gas-phase reaction SbMe2I → SbMe2 + I
functional: a collision-limit estimate on ωB97M(2)//PBE0-D3(BJ)
remark: not checked against measurements
log10 of the upper limit to the high-pressure-limit rate constant (s⁻¹) at 200 °C: -9.7
log10 of the upper limit to the high-pressure-limit rate constant (s⁻¹) at 300 °C: -5.2
log10 of the upper limit to the high-pressure-limit rate constant (s⁻¹) at 400 °C: -2.1

one Sb atom on unsupported perfect graphene
functional: rev-vdW-DF2 on r2SCAN+rVV10 geometries
remark: not checked against measurements; assumes that the spin changes freely
through-plane migration barrier across the sheet from the landing site: 11.15 eV

Hf₀.₅Zr₀.₅O₂ (Pca2₁) doped with Ti at 6.25% of the cation sublattice, ε = +2% (biaxial), (111) film, Hf₁₅Zr₁₅Ti₂O₆₄ SQS supercell, uniform P reversal, oxygen moving across the cation planes via a Pbcm structure
functional: r2SCAN
remark: not checked against measurements
energy barrier for polarization reversal: 174.5 meV per formula unit
relative energy of the reversed state (initial state = 0, dopants not redistributed): 4.9 meV per formula unit
P_s = ΔP/2 along the c axis: 76.7 μC/cm²

low-density amorphous InGaZnO₄ (5.53 g/cm³), O atom (bonded to 1 In, 1 Ga and 1 Zn; 3.65 Å from the defect) at interstitial H (charge -1; as H on metal; nearest metals Zn at 1.8 Å, In at 1.9 Å, Ga at 2.6 Å, Zn at 2.7 Å and Ga at 3.4 Å)
functional: r2SCAN
remark: not checked against measurements; a learned potential made the glass; usually not the lowest form at this charge; without the cell's charged background, about 0.2 eV higher per unit of positive charge; with the core hole its sign may differ
O 1s BE shift (initial state only) vs. mean O BE of the defect-free film: -0.37 eV
ΔE_B(O 1s, initial state) with respect to the same site in the defect-free cell: -0.04 eV

Al₆Re [Cmcm], jump of one matrix aluminum atom into an adjacent vacant aluminum site, 2.69 Å hop between equivalent Al(8f) sites, fractional vector (0, 0, 0.3)
functional: LAK + a wind-force scattering model
remark: the same calculation in r2SCAN missed its lab check; the calculated sign isn't robust; its sign is often wrong in transition metals
electron-wind coefficient K = Z*_wind ρ for current along the jump (negative for a push along the electron flow): 18 μΩ cm

YAu₂Si₂ [I4/mmm], r²SCAN geometry
functional: HSE06 + Boltzmann transport with a constant relaxation time
remark: the same calculation in r2SCAN missed its lab check on Hall coefficients for a constant mean free path
weak-field ordinary Hall coefficient at 295 K with the magnetic field along the a axis: 1.82 ×10⁻¹⁰ m³/C
295 K low-field ordinary Hall coefficient (B along c, electrons negative, holes positive): 0.490 ×10⁻¹⁰ m³/C
orientation-averaged normal Hall coefficient at 295 K (low field, negative for n-type conduction): 1.38 ×10⁻¹⁰ m³/C

amorphous In-Ga oxide (In:Ga = 1:1), O atom (neighbours Ga at 1.84 Å (which has 4 O), In at 2.08 Å (6 O), In at 2.23 Å (7 O), In at 2.37 Å (6 O)), defect-free, quenched sample 4, 1 eV broadening, energy scale calibrated to ZnO's measured peak
functional: r2SCAN with half a core hole
remark: such values missed their lab check; a learned potential made the glass
O K-edge absorption onset at a cross section of 0.25 Mb: 531.85 eV
intensity-weighted mean energy of the O K-edge absorption (528–548 eV): 538.86 eV
energy of the 1st of 2 peaks in the oxygen K-edge X-ray absorption spectrum: 534.7 eV
absorption peak position E_peak at the O K edge (peak 2 of 2): 537.5 eV

acid dissociation [Co(C₃H₂O₄)(H₂O)₄] ⇌ [Co(C₃H₂O₄)(OH)(H₂O)₃]⁻ + H⁺ in water, ligand, in any protonation state: malonate
functional: r2SCAN-D4/SMD//B3LYP-D4 with 12 explicit outer waters
remark: the same calculation in ωB97M-V/SMD missed its lab check; the method's mean absolute error on like measurements is 2.6 log units
pK_a at 25 °C: 7.1